Calculated properties

Within HSE06, a silicon monovacancy near the interface of Si2N2O with the (001) face of silicon (d_int = 3.5 Å (in Si, from interface #1)) (remark: one site in one model; a broken-symmetry spin state; this method missed its lab check) is found to have a transition level above valence band of Si (+1/0) of 0.07 eV.

Within r2SCAN molecular dynamics, the recoil ejection of AlF from the surface of fluorinated α-Al2O3(0001), with 15.3 bridging F per nm², then modified (O replaced by 2 F: 0.7 per nm²) (17.78 eV recoil of AlF as a whole along the outward surface normal, 3 Al-F bonds to the surface, Al 1.63 Å below the highest atom, 1.37 nm² cell, 0 K, single trajectory, departing fragment = kicked atoms plus any ligands still attached, minus any atoms that broke away) is found to have a magnetic moment within the departing fragment's atomic spheres (at 6.27 fs) of 0.00 μB, a magnetic moment within the departing fragment's atomic spheres (at 12.79 fs) of 0.00 μB, a magnetic moment within the departing fragment's atomic spheres (at 20.15 fs) of 0.00 μB, a magnetic moment within the departing fragment's atomic spheres (at 29.85 fs) of 0.00 μB, a magnetic moment within the departing fragment's atomic spheres (at 43.74 fs) of 0.37 μB and a magnetic moment within the departing fragment's atomic spheres (at 59.68 fs) of 0.36 μB.

Within HSE06, a Si dangling bond (backed by two Si and one Ge, a model of the Pb1 centre) with added S near the interface of SiO2 on Si0.75Ge0.25(001) strained to Si (1.0 Å into the Si0.75Ge0.25 from interface 1) (remark: one site in one model; the passivant also bonds to other atoms; its depth differs with its charge) is found to have a net spin moment (charge state -1) of 0.00 μB, a length of the S atom's shortest bond, to Si (charge state -1) of 2.103 Å and an intrinsic atomic orbital (IAO) charge of the S atom (charge state -1) of -0.40 e.

Within RPBE//r2SCAN+rVV10, the reaction Hf* + 4 F* + 2 CH3SH(g) → Hf vacancy + HfF2(SCH3)2(g) + 2 HF(g) at a top Hf atom (originally bonded to 6 F; already out on the surface, 6.3 Å from its lattice site) on fluorinated m-HfO2(-111), F areal density 18.3 × 10¹⁴ cm⁻² (1.31 nm² cell of a rebuilt version of the surface) (remark: r2SCAN+rVV10 missed its lab check on which materials etch; the surface has many rebuilt forms, and lower ones may exist; the surface is metastable, as it has a lower form) is found to have an overall reaction energy per atom removed of 2.89 eV.

A Zn atom (bonded to 2 O; to 3 O without the defect; 1.44 Å from the defect) at an O vacancy (charge 0; the missing O was bonded to 4 Zn; nearest metals Zn at 1.4 Å, Zn at 1.4 Å, Zn at 1.7 Å, Zn at 3.1 Å and Zn at 3.4 Å) in amorphous Ga-Zn oxide (Ga:Zn = 1:2) was studied in LAK on r2SCAN geometries (remark: such values missed their lab check; a learned potential made the glass), where its quadrupole coupling C_Q of ⁶⁷Zn equals 40.9 MHz.

Within ωB97M-V/SMD//B3LYP-D4, the intermediate along the H3O⁺-driven acid-hydrolysis pathway for cleaving the Si-O linkage of SiH(GeH3)2-OH (cluster model for SiGe) in aqueous medium (3 further explicit waters, etchant at 1 mol/L, associative path; at this point: adduct) is found to have a Si-O Wiberg bond order (bond to the leaving group) of 0.45, an intrinsic atomic orbital charge on the central Si of 0.68 e and an intrinsic atomic orbital charge on the leaving O of -0.72 e.

Within HSE06+D3(BJ), an O dangling bond (backed by three Hf) with F in place of the O near the interface of amorphous HfO2 on monolayer WS2 (a-HfO2 side of interface 2, d = 1.5 Å) (remark: one site in one model) is found to have a net spin moment (charge state 0) of 0.00 μB, a length of the F atom's shortest bond, to Hf (charge state 0) of 2.110 Å and an intrinsic atomic orbital (IAO) charge of the F atom (charge state 0) of -0.52 e.

Within PBEsol, an interstitial C atom adjacent to the Sc vacancy (C(i)–V(Sc)) in Al2Sc in Fd-3m (in a hole beside the vacant site) (remark: not checked against measurements) is found to have a formation energy relative to that of another arrangement of the same pair of -0.07 eV, a formation energy relative to that of C's most stable site (extreme Al-rich limit, where a native defect costs no energy) of 1.10 eV, a formation energy relative to that of C's most stable site (extreme Sc-rich limit, where a native defect costs no energy) of 3.01 eV and a formation energy relative to that of C's most stable site (chemical potentials midway between their two extremes) of 2.05 eV.

BN (boron nitride) in P63mc (hexagonal wurtzite, tensile loading parallel to [0001], cell otherwise free to deform) was studied in r2SCAN, where its transverse strain (along [2-1-10], at 1% tensile strain) equals 0.0 %, its transverse strain (along [2-1-10], at 2.5% tensile strain) equals -0.1 %, its transverse strain (along [2-1-10], at 5% tensile strain) equals -0.2 %, its transverse strain (along [2-1-10], at 7.5% tensile strain) equals -0.4 %, its transverse strain (along [2-1-10], at 8.8% tensile strain) equals -0.4 % and its transverse strain (along [2-1-10], at 10% tensile strain) equals -0.5 %.

2H-WSe2 (P63/mmc) with Cl on 1% of the Se sites (3.2×10²⁰ cm⁻³) (bulk layered crystal, periodic array of neutral dopants, at the undoped r2SCAN+rVV10 lattice, no spin-orbit coupling) was studied in r2SCAN on r2SCAN+rVV10 geometries (remark: not checked against measurements), where its dopant scattering potential for electrons (rms matrix element times cell volume, between states 0.76 Å⁻¹ apart and 0.01 eV from the band edge) equals 37 eV Å³.

An N atom (bonded to 2 C, and to Al of the surface) of intact adsorbed pyridine on AlN(0001), with three F for every four top Al atoms (coverage 1.00 per nm²) was studied in r2SCAN+rVV10 (remark: the slab has an unscreened polarization field; a bond of the surface opens), where its bond length N-C equals 1.35 Å, its bond length N-Al (to the surface) equals 1.96 Å and its height above the adsorbate-free surface's top heavy atom equals 0.2 Å.

Within RPBE ΔSCF on r2SCAN+rVV10 geometries, a Mo atom (bonded to 5 Cl, and to 3 Rh of the surface) of intact adsorbed MoCl5 on bare Rh(111) (coverage 1.01 per nm²) (remark: its lab check passed, but had no case like this; includes a rearrangement of the slab; its calibration, in a metal, may not carry over; about the mean of a spin-split line; less sure for a transition metal in a compound) is found to have a core-level Mo 3d5/2 binding energy (from the Fermi level, calibrated to one measured line) of 228.60 eV.